When W_Al at the Σ11 (113)[11̄0] STGB in L1₂ Al₃Sc (boundary loaded with 0.9 solute atoms per nm²) is calculated with r2SCAN, the closest W-Al approach is 2.82 Å, the closest W-Sc approach is 2.89 Å, the Q_Bader of solute W is -1.81 e and the additional expansion perpendicular to the boundary plane vs. the clean boundary is 0.01 Å.